We ran DFT (r2SCAN) on GaMgGeN₃ (Cc, No. 9) and found that its magnetic moment per atom is 0.00 μB per atom.
When TiNb₄Mo₃ intermetallic (P4mm, No. 99) is calculated with DFT (r2SCAN), the bulk modulus K is 195 GPa.